| compound | functional | remark | result |
|---|---|---|---|
| the gas-phase dissociative ionization e⁻ + GaHBr → GaH + Br⁺ + 2 e⁻ | r2SCAN-D4//ωB97X-D3(BJ) | not checked against measurements | thermochemical threshold energy at 0 K 14.47 eV |
| the reaction CH3C(CH)NH* → CH3C(CH)N* + H* on Al/Ni-terminated NiAl(110) | r2SCAN+rVV10//rev-vdW-DF2 | the same calculation in rev-vdW-DF2 missed its lab check | activation barrier from the adsorbed reactant 1.28 eV |